Calculated properties

1. NiCu (P-6m2), under biaxial strain of -3% in the (0001) plane: DFT (PBE) (remark: doubtful) calculated VBM–CBM gap 0.00 eV